Boltzmann equation in r²SCAN+U+rVV10 gives Mg2VBr6 (space group C2/m) (remark: without scattering by spins) a smallest principal value of the lattice thermal conductivity tensor at room temperature from the Boltzmann transport equation with r²SCAN+U of 0.87 W/m·K and a κl,avg (300 K, phonon BTE, r2SCAN+U) of 4.64 W/m·K.
Boltzmann equation in r²SCAN+U+rVV10 gives spinel nickel germanate (remark: without scattering by spins) a smallest principal value of the lattice thermal conductivity tensor at room temperature from the Boltzmann transport equation with r²SCAN+U of 39.80 W/m·K, a ratio of maximum to minimum directional lattice thermal conductivity at room temperature from the Boltzmann transport equation with r2SCAN+U of 1.00 and a r2SCAN+U+rVV10 mean lattice thermal conductivity κl at room temperature of 39.8 W/m·K.
Boltzmann equation in r²SCAN+U+rVV10 predicts that Na₃MoO₄ (sodium molybdenum oxide) (space group Pmn2₁) (remark: without scattering by spins) has a smallest principal value of the lattice thermal conductivity tensor at room temperature from the Boltzmann transport equation with r²SCAN+U of 1.90 W/m·K, a ratio of maximum to minimum directional lattice thermal conductivity at room temperature from the Boltzmann transport equation with r2SCAN+U of 2.18, a κl,avg (300 K, phonon BTE, r2SCAN+U) of 2.97 W/m·K and a mean phonon thermal conductivity κph at room temperature and 20 nm grain size calculated using r2SCAN with Hubbard U and van der Waals corrections of 1.82 W/m·K.
Boltzmann equation in r²SCAN+U+rVV10 gives Ca2V3O8 (space group C2/m) (remark: without scattering by spins) a smallest principal value of the lattice thermal conductivity tensor at room temperature from the Boltzmann transport equation with r²SCAN+U of 6.08 W/m·K, a ratio of maximum to minimum directional lattice thermal conductivity at room temperature from the Boltzmann transport equation with r2SCAN+U of 1.19, a κl,avg (300 K, phonon BTE, r2SCAN+U) of 6.50 W/m·K and a mean phonon thermal conductivity κph at room temperature and 50 nm grain size calculated using r2SCAN with Hubbard U and van der Waals corrections of 3.9 W/m·K.